Compound & Space group & Case & Method & Result \\
\hline
triclinic Ni$_2$Rh$_5$Ir$_2$ & P$\bar{1}$ & Mössbauer signal from 193Ir nuclei & r2SCAN & isomer shift against Ir metal (Ir) 0.77 mm/s \\
hexagonal SrIr$_3$Ge$_2$ & P6/mmm & Mössbauer signal from 193Ir nuclei & r2SCAN & isomer shift against Ir metal (Ir) -0.63 mm/s \\
cubic VCrIrSi & F$\bar{4}$3m & Mössbauer signal from 193Ir nuclei & r2SCAN & isomer shift against Ir metal (Ir) 0.62 mm/s; quadrupole splitting (Ir) 0.00 mm/s \\
monoclinic Ca$_8$Ir$_2$Ag & Cm & Mössbauer signal from 193Ir nuclei & r2SCAN & isomer shift against Ir metal (Ir) 2.30 mm/s \\
Mg8RuIr2 & Immm & 193Ir Mössbauer spectrum & r2SCAN & isomer shift against Ir metal (Ir) 1.10 mm/s \\
orthorhombic IrAu$_2$Zn$_8$ & Immm & Mössbauer signal from 193Ir nuclei & r2SCAN & isomer shift against Ir metal (Ir) -0.61 mm/s \\
cubic MgHfIrPd & F$\bar{4}$3m & Mössbauer signal from 193Ir nuclei & r2SCAN & isomer shift against Ir metal (Ir) 1.51 mm/s; quadrupole splitting (Ir) 0.00 mm/s \\
trigonal Ir$_2$Al$_2$Si & P$\bar{3}$m1 & Mössbauer signal from 193Ir nuclei & r2SCAN & isomer shift against Ir metal (Ir) 0.41 mm/s \\
hexagonal Zr$_3$Ir$_2$PtAl$_3$ & P$\bar{6}$2m & Mössbauer signal from 193Ir nuclei & r2SCAN & isomer shift against Ir metal (Ir) 1.83 mm/s \\
rhombohedral IrSF & R3m & Mössbauer signal from 193Ir nuclei & r2SCAN+rVV10 & isomer shift against Ir metal (Ir) -0.81 mm/s \\
trigonal Ni$_2$RhIr$_2$ & P$\bar{3}$m1 & Mössbauer signal from 193Ir nuclei & r2SCAN & isomer shift against Ir metal (Ir) 0.62 mm/s \\
orthorhombic V$_2$RuIr & Cmcm & Mössbauer signal from 193Ir nuclei & r2SCAN & isomer shift against Ir metal (Ir) 1.52 mm/s \\